First-principles data

compound & symmetry & system & method & remark & result \\
\hline
(11$\bar{2}$0)-oriented NbTa$_{2}$HfC$_{4}$ surface & No. 160 & 7.9 Å film & HISS & - & near-Fermi-level density of states (DOS, window half-width ≈ 0.2 eV) 0.219 states/eV per atom \\
(100)-oriented Rh$_{2}$CaGe$_{2}$ surface & No. 129 & 8.4 Å film & DFT-PBEsol & - & near-Fermi-level density of states (DOS, window half-width ≈ 0.2 eV) 0.427 states/eV per atom \\
Zn$_{3}$Au$_{2}$Nb & No. 123 & - & WC & - & near-Fermi-level density of states (DOS, window half-width ≈ 0.2 eV) 0.407 states/eV per atom \\
RuCoCu & - & (10-10) film, about 9 Å thick, with Pt for the outermost Cu & DFT-r2SCAN & - & near-Fermi-level density of states (DOS, window half-width ≈ 0.2 eV) 0.842 states/eV per atom; DOS spin polarization near E$_{F}$ -9.55 %; largest atomic spin magnetic moment 2.120 μB \\
InRh$_{2}$Hf$_{2}$ & No. 127 & - & HSEsol & doubtful & near-Fermi-level density of states (DOS, window half-width ≈ 0.2 eV) 0.489 states/eV per atom \\
(001)-oriented Ag$_{8}$Cr surface & No. 139 & 8.1 Å film & DFT-PBEsol & doubtful & near-Fermi-level density of states (DOS, window half-width ≈ 0.2 eV) 0.362 states/eV per atom; DOS spin polarization near E$_{F}$ 6.95 % \\
(010)-oriented Si$_{2}$CGe surface & No. 12 & 8.8 Å film & DFT-r2SCAN & - & near-Fermi-level density of states (DOS, window half-width ≈ 0.2 eV) 0.268 states/eV per atom \\
(10$\bar{1}$0)-oriented PtTi$_{6}$Te$_{2}$ surface & No. 189 & 6.2 Å film & DFT-HSE06 & - & near-Fermi-level density of states (DOS, window half-width ≈ 0.2 eV) 0.923 states/eV per atom \\
(101)-oriented ZnCu$_{4}$La$_{5}$ surface & No. 123 & 3.5 Å film & r2SCAN+rVV10 & - & near-Fermi-level density of states (DOS, window half-width ≈ 0.2 eV) 1.157 states/eV per atom \\
(110)-oriented GaRu$_{2}$V$_{2}$ surface & No. 63 & 8.9 Å film & DFT-PBEsol & - & near-Fermi-level density of states (DOS, window half-width ≈ 0.2 eV) 0.833 states/eV per atom \\
(10$\bar{1}$0)-oriented Al$_{2}$GaC surface & No. 194 & 13.2 Å film & DFT (LDA) & - & near-Fermi-level density of states (DOS, window half-width ≈ 0.2 eV) 0.166 states/eV per atom \\
In$_{4}$AuTi$_{5}$ & No. 123 & - & DFT-HSE06 & - & near-Fermi-level density of states (DOS, window half-width ≈ 0.2 eV) 0.600 states/eV per atom \\
(11$\bar{2}$0)-oriented Cu$_{3}$Sr surface & No. 166 & 6.2 Å film & rev-vdW-DF2 & - & near-Fermi-level density of states (DOS, window half-width ≈ 0.2 eV) 0.390 states/eV per atom \\
Ni$_{3}$Nb & - & (001)-oriented film, about 14 Å thick, with Ta for the outermost Nb & SOGGA & - & near-Fermi-level density of states (DOS, window half-width ≈ 0.2 eV) 0.633 states/eV per atom \\
ScHfAg4 & P4/mmm & (101) surface, 13.0 Å film & DFT-PBEsol & - & near-Fermi-level density of states (DOS, window half-width ≈ 0.2 eV) 0.811 states/eV per atom \\
HfNiSi2 & P4/nmm & (100) surface, 11.0 Å film & DFT-HSE06 & - & near-Fermi-level density of states (DOS, window half-width ≈ 0.2 eV) 0.353 states/eV per atom \\
Pt$_{5}$Rh$_{2}$Fe$_{2}$ & No. 69 & - & DFT-r2SCAN & - & near-Fermi-level density of states (DOS, window half-width ≈ 0.2 eV) 0.703 states/eV per atom; DOS spin polarization near E$_{F}$ -6.05 %; largest atomic spin magnetic moment 3.430 μB \\
(101)-oriented CuNi$_{5}$ surface & No. 123 & 4.8 Å film & DFT-PBEsol & - & near-Fermi-level density of states (DOS, window half-width ≈ 0.2 eV) 1.762 states/eV per atom; DOS spin polarization near E$_{F}$ -77.46 %; largest atomic spin magnetic moment 0.774 μB \\
Zr3VSe8 & R-3m & sheet, 1 layer & vdW-DF & - & near-Fermi-level density of states (DOS, window half-width ≈ 0.2 eV) 0.470 states/eV per atom; DOS spin polarization near E$_{F}$ 86.08 %; largest atomic spin magnetic moment 1.484 μB \\
(010)-oriented MoScB$_{2}$ surface & No. 38 & 6.5 Å film & DFT-r2SCAN & - & near-Fermi-level density of states (DOS, window half-width ≈ 0.2 eV) 0.643 states/eV per atom \\
TaSn3S2Se6 & P2/m & sheet, 1 layer & TM & - & near-Fermi-level density of states (DOS, window half-width ≈ 0.2 eV) 0.150 states/eV per atom \\
(101)-oriented Ga$_{4}$Ti$_{2}$La surface & No. 139 & 12.7 Å film & DFT-PBEsol & - & near-Fermi-level density of states (DOS, window half-width ≈ 0.2 eV) 0.963 states/eV per atom \\
ScSrP & - & (100)-oriented film, about 10 Å thick (on the ordered crystal's own axes) & DFT-r2SCAN & - & near-Fermi-level density of states (DOS, window half-width ≈ 0.2 eV) 0.704 states/eV per atom \\
Ru (ruthenium metal) & No. 166 & (0001) facet, 10.7 Å film & HISS & - & near-Fermi-level density of states (DOS, window half-width ≈ 0.2 eV) 0.812 states/eV per atom \\
(10$\bar{1}$0)-oriented AlCrTaC surface & No. 186 & 5.1 Å film & DFT-r2SCAN & - & near-Fermi-level density of states (DOS, window half-width ≈ 0.2 eV) 0.438 states/eV per atom \\
BaZnAl2 & R-3m & - & DFT-r2SCAN & - & near-Fermi-level density of states (DOS, window half-width ≈ 0.2 eV) 0.554 states/eV per atom; average Fermi velocity 4.936 10⁵ m/s \\
(010)-oriented CoNb$_{2}$Si$_{2}$ surface & No. 12 & 3.7 Å film & DFT-HSE06 & - & near-Fermi-level density of states (DOS, window half-width ≈ 0.2 eV) 0.478 states/eV per atom \\
Pd2Cu2InSn & I4mm & (100) surface, 5.6 Å film & DFT-PBEsol & - & near-Fermi-level density of states (DOS, window half-width ≈ 0.2 eV) 0.387 states/eV per atom \\
TiNi2CuAl2 & Amm2 & (010) surface, 6.3 Å film & DFT-PBEsol & - & near-Fermi-level density of states (DOS, window half-width ≈ 0.2 eV) 0.740 states/eV per atom \\
(110)-oriented Rh$_{2}$Ir$_{3}$ surface & No. 139 & 3.8 Å film & DFT-r2SCAN & - & near-Fermi-level density of states (DOS, window half-width ≈ 0.2 eV) 1.829 states/eV per atom \\
(010)-oriented Fe$_{5}$As surface & No. 65 & 5.9 Å film & DFT-r2SCAN & - & near-Fermi-level density of states (DOS, window half-width ≈ 0.2 eV) 0.741 states/eV per atom; DOS spin polarization near E$_{F}$ -35.96 %; largest atomic spin magnetic moment 3.135 μB \\
(001)-oriented Sn$_{2}$In$_{5}$ surface & No. 12 & 14.7 Å film & DFT-r2SCAN & doubtful & near-Fermi-level density of states (DOS, window half-width ≈ 0.2 eV) 0.470 states/eV per atom \\